First-principles data

## Sr4IrO6 in R-3c
r2SCAN with the gap of HSE06, with independent particles results
optical constant k of the film at 248 nm: 0.24
Re(ñ) of the film at 248 nm: 2.10